Calculated properties

1. adsorbed Ru monomer on graphene: transition-state theory on PBEsol with r²SCAN+rVV10's prefactor (remark: the same calculation in r2SCAN+rVV10 missed its lab check on barriers) hopping rate per path in the easiest direction at 25 °C 0.23 s⁻¹, hopping rate per path in the easiest direction at 100 °C 130 s⁻¹, hopping rate per path in the easiest direction at 250 °C 180000 s⁻¹, hopping rate per path in the easiest direction at 400 °C 9.5e+06 s⁻¹
2. one adsorbed palladium atom on the (111) surface of Pd: transition-state theory on r²SCAN+rVV10 with PBEsol's prefactor (remark: this method missed its lab check on barriers; the slab's magnetism may be an artefact) hopping rate per path in the easiest direction at 25 °C 1.4e+10 s⁻¹, hopping rate per path in the easiest direction at 100 °C 3.9e+10 s⁻¹
3. single adsorbed iridium atom on (110)-oriented tungsten strained 3% in biaxial tension: transition-state theory on PBEsol with r²SCAN+rVV10's prefactor (remark: not checked against measurements) hopping rate per path in the easiest direction at 25 °C 0.0010 s⁻¹, hopping rate per path in the easiest direction at 100 °C 0.97 s⁻¹, hopping rate per path in the easiest direction at 250 °C 2500 s⁻¹, hopping rate per path in the easiest direction at 400 °C 190000 s⁻¹
4. Cu adatom on Zn(2 ML)/Cu(111), pseudomorphic: transition-state theory on RPBE with r²SCAN+rVV10's prefactor (remark: not checked against measurements; the adatom is metastable, as it's lower once it enters or rearranges the surface; the added element's arrangement is assumed; only a scale, as the barrier is under 3 kT) hopping rate per path in the easiest direction at 25 °C 5.2e+11 s⁻¹, hopping rate per path in the easiest direction at 100 °C 7.1e+11 s⁻¹, hopping rate per path in the easiest direction at 250 °C 1e+12 s⁻¹, hopping rate per path in the easiest direction at 400 °C 1.2e+12 s⁻¹